Calculated properties

We ran r²SCAN on the vacancy–scandium complex (V_N–Sc_Al) in AlN (defect charge of +1) (remark: such values missed their lab check, which had only other elements) and found that its initial-state Al 2p binding-energy shift from the perfect crystal (mean over 3 atoms 2.4 Å from the defect's centre) is 1.02 eV and its initial-state Al 2p binding-energy shift from the perfect crystal (mean over 2 atoms 3.3 Å from the defect's centre) is 0.45 eV.